First-principles data

OH-terminated a-SiO2, 4.1 OH/nm², etch step (*O)SiF3 + HCl(g) + H2O(g) → *OH + H2O(g) + SiClF3(g) (HCl breaking the last Si-O back bond, with H2O as the proton's relay; once the site has reacted with 2 HF), starting geometry around one Si atom: Si-F bonds of 1.56, 1.57 and 1.57 Å, Si-O bond of 1.60 Å, in a cell of 1.45 nm² / HSE06-D3(BJ)//r2SCAN+rVV10 (remark: r2SCAN+rVV10 missed its lab check on barriers; one patch of a glass that a learned potential made; one site of one small amorphous model; the surface is metastable, as it has a lower form) / activation barrier relative to the adsorbed state 0.96 eV / transition state energy with respect to the separated reactants 0.01 eV / backward barrier from the adsorbed product state 0.37 eV / effective activation energy E_a,eff (largest uphill climb from any state to a later one, desorption included) 1.28 eV